DFT results

At the hybrid DFT (HSE06) level, In3Al2P2As3 in R3m (-1% biaxial strain in the (0001) plane) shows a calculated smallest direct gap of 1.239 eV, an energy relative to the unstrained cell of 2.351 meV/atom and a mean in-plane stress, positive in tension of -1.521 GPa.

In the lab, unstrained SiC (cubic, F-43m) shows a smallest direct gap of 6.0 eV (300 K). According to evGW0@r2SCAN, 2H-SiC (+2.4% uniaxial strain along [1-100], other dimensions held) has a calculated smallest direct gap of 5.036 eV.

At the hybrid DFT (HSE06) level, tetragonal K₂SeI₄ in No. 139 (+3.38% shear strain between [001] and [110]) shows a calculated smallest direct gap of 2.294 eV.

When Cu2ZnSiTe4 (I-42m) is measured, the band gap is 1.47 eV (stannite, 300 K, direct). At the DD-r2SCANH level, stannite Cu₂ZnSiTe₄ shows a calculated smallest direct gap of 1.056 eV.

According to evGW0@r2SCAN, tetragonal Ba₂GaO₃Br in No. 129 has a calculated smallest direct gap of 3.982 eV.

At the TASK level, Ag2GaBO4 in I-4 (-0.75% biaxial strain in the (001) plane) shows a calculated smallest direct gap of 1.861 eV.

At the GFN1-xTB (tight binding) level, monoclinic WMo₂S₂Se₄ in No. 8 (+1.2% uniaxial strain along [010]) shows a calculated smallest direct gap of 1.424 eV.

At the TASK level, monoclinic SnTiO₃ in No. 11 (+2.4% biaxial strain in the (010) plane) shows a calculated smallest direct gap of 2.921 eV.

According to DFT-PBEsol, monoclinic AlSbO₄ in No. 13 has a calculated smallest direct gap of 2.197 eV.

At the hybrid DFT (HSE06) level, cubic BaSrAuSb in No. 216 shows a calculated smallest direct gap of 1.365 eV.

At the HSE06+D3(BJ) level, monoclinic Sb₄Se₄TeS in No. 10 (-1.5% biaxial strain in the (001) plane, other dimensions held) (remark: doubtful: the gap is so narrow that the bands may be crossed or inverted) shows a calculated smallest direct gap of 0.066 eV.

According to DFT (r2SCAN), tetragonal InGa₂AlSb₄ in No. 82 has a calculated smallest direct gap of 0.680 eV.

At the r2SCAN-L level, cubic ordered Cs₀.₇₅K₀.₂₅Au in No. 221 (on the lattice of Cs3RbAu4) shows a calculated smallest direct gap of 1.800 eV.

According to hybrid DFT (HSE06), trigonal In₃Al₃NP₅ in No. 156 has a calculated smallest direct gap of 0.298 eV.

When unstrained GaAs (F-43m) is measured, the band gap is 1.42 eV (300 K, bulk). According to hybrid DFT (HSE06), wurtzite GaAs in No. 186 (-1% biaxial strain in the (11-20) plane) has a calculated smallest direct gap of 1.384 eV.

At the HSE06+D3(BJ) level, trigonal Sn₂GeS₂Se₄ in No. 156 shows a calculated smallest direct gap of 1.126 eV and a hole mass (harmonic mean over directions) of 0.577 m_e.

At the hybrid DFT (HSE06) level, monoclinic PbZn₄Te₂Se₃ in No. 8 shows a calculated smallest direct gap of 2.331 eV and a hole mass (harmonic mean over directions) of 0.809 m_e.

According to PBEsol+U, Mg2ZnO3 in P-6m2 (+2% biaxial strain in the (0001) plane) has a calculated smallest direct gap of 2.657 eV.

At the SOGGA level, rhombohedral LiLu₂NbO₆ in No. 146 shows a calculated smallest direct gap of 3.777 eV.

As measured, SnSe2 (CdI2 type, P-3m1) at ambient pressure has a smallest direct gap of 1.97 eV (single crystal, 77 K, allowed direct transitions, optical absorption edge). At the TPSSh level, rhombohedral SnSe₂ in No. 166 (at 1.5 GPa) shows a calculated smallest direct gap of 0.934 eV.

According to hybrid DFT (HSE06), tetragonal MgZnGe₂As₄ in No. 82 has a calculated smallest direct gap of 1.174 eV and a hole mass (harmonic mean over directions) of 0.163 m_e.

At the DFT (LDA) level, monoclinic RhBr₃ in No. 12 (at 1 GPa) shows a calculated smallest direct gap of 1.036 eV.

At the M08-HX level, In4GaAl3As8 in P-4m2 (on the lattice of In4GaAl3Sb8) shows a calculated smallest direct gap of 1.683 eV.

At the GW (G0W0 from r2SCAN) level, tetragonal Rb₂MgH₄ in No. 139 (on the lattice of Cs2MgH4) shows a calculated smallest direct gap of 5.781 eV.